Calculated properties

| compound | symmetry | system | method | mean outward shift of the defect site's first shell of neighbours [Å] | largest shift of a host atom [Å] |
|---|---|---|---|---|---|
| hexagonal In3PtIr2Mg3 | P-62m, no. 189 | neutral Mg vacancy defect, 27-site supercell | r²SCAN | -0.065 | 0.212 |